DFT results

We ran r²SCAN+rVV10 on a t-HfO2 (112) slab in vacuum (P42/nmc, 8 cation layers) (Miller indices referred to a 3.6 × 3.6 × 5.2 Å cell, 1 HF adsorbed per 36 Å² surface cell on each side) (remark: not checked against measurements; it may have no barrier to the lower form; only metastable) and found that its cation interlayer relaxation Δd_1,2 vs. bulk (counted from the surface inward, top and bottom averaged) is -8.2 %, its cation interlayer relaxation Δd_2,3 vs. bulk (counted from the surface inward, top and bottom averaged) is 3.4 %, its cation interlayer relaxation Δd_3,4 vs. bulk (counted from the surface inward, top and bottom averaged) is 0.7 % and its cation interlayer relaxation Δd_4,5 vs. bulk (counted from the surface inward, top and bottom averaged) is -0.9 %.
We ran r²SCAN+rVV10 on a t-Hf0.5Zr0.5O2 (112) slab in vacuum (P42/nmc, 5 cation layers) (clean slab, Hf and Zr on alternating planes, indexed to a 3.6 × 3.6 × 5.2 Å bulk cell) (remark: this method missed its lab check; the film left that phase as it relaxed, and what it became depends on the search) and found that its cation interlayer relaxation Δd_1,2 vs. bulk (counted from the surface inward, top and bottom averaged) is -15.6 % and its cation interlayer relaxation Δd_2,3 vs. bulk (counted from the surface inward, top and bottom averaged) is 6.0 %.
When an unsupported 6-cation-layer ZrO2 (100) slab cleaved from the centrosymmetric orthorhombic Pbcn phase (indexing cell: 5.0 × 5.6 × 5.2 Å, adsorbates: none) is calculated with r²SCAN+rVV10 (remark: this method missed its lab check; the Pbcn crystal isn't quite a minimum; it may have no barrier to the lower form; only metastable), the Δd_1,2/d_bulk (cation layers counted from the higher-vacuum-level face) is 6.9 %, the Δd_2,3/d_bulk (cation layers counted from the higher-vacuum-level face) is 3.1 %, the Δd_3,4/d_bulk (cation layers counted from the higher-vacuum-level face) is -6.8 %, the Δd_4,5/d_bulk (cation layers counted from the higher-vacuum-level face) is 4.2 % and the Δd_5,6/d_bulk (cation layers counted from the higher-vacuum-level face) is -12.3 %.